Compound; System; Method; Remark; Result
bare TiN(100) slab; "reaction Ru(acac)2(CO)2 → C12H13O6Ru* + H* (by C-H scission, with the H going to the surface's N; Ru(acac)2(CO)2 = bis(acetylacetonato)dicarbonylruthenium) at a full inhibitor layer of aniline (bound by aniline → C6H6N* + ½ H2; 4.5 per nm²), less one molecule per cell,, supercell area of 1.78 nm²"; r2SCAN+rVV10; not checked against measurements; reaction energy from the separated reactants to the adsorbed products 0.99 eV
bare TaN(100), cubic phase, distorted; "reaction HfCl4 → HfCl3* + Cl* at a full inhibitor layer of pyridine (bound by pyridine → C5H4N* + ½ H2; 5.2 per nm²), supercell area of 1.54 nm²"; rev-vdW-DF2//r2SCAN+rVV10; "not checked against measurements; the ideal slab's distortion is peculiar to this cell; the reference layer relaxed to a lower form"; reaction energy from the separated reactants to the adsorbed products 1.68 eV
OH-terminated amorphous HfO2 (6.7 OH nm⁻²); "reaction O-[C3H9Si]* + ZrCp(NMe2)3 → O-Zr(C5H5)(NMe2)2* + [C3H9Si]NMe2 (ZrCp(NMe2)3 = (cyclopentadienyl)tris(dimethylamido)zirconium) at a full inhibitor layer of (dimethylamino)trimethylsilane (bound by SiMe3(NMe2) + H* → SiC3H9* + C2H7N; 2.5 per nm²), supercell area of 1.19 nm²"; r2SCAN+rVV10; "not checked against measurements; one patch of a glass that a learned potential made"; reaction energy from the separated reactants to the separated products 0.05 eV
α-cristobalite SiO2(101) slab terminated with NH2 at 4.9 groups/nm²; reaction N-H* + Ru(tmm)(CO)3 → N-Ru(CO)3(tmm·H)* (Ru(tmm)(CO)3 = tricarbonyl(trimethylenemethane)ruthenium), supercell area of 1.63 nm²; rev-vdW-DF2//r2SCAN+rVV10; "not checked against measurements; the slab has a lower form; the surface is metastable, as it has a lower form"; reaction energy from the separated reactants to the adsorbed products -0.08 eV